Computed values

Within PBE, a neutral silicon vacancy defect (Vac(Si)) in SiO2 [P6322] (36-atom cell, O-rich growth conditions) is found to have a formation enthalpy of 7.7 eV.
Ga3SbAs2(11-20) [P3m1] (8.4 Å thick) was studied in PET-MAD-S 1.6 (machine-learned potential), where its specific surface energy equals 0.6 J/m^2.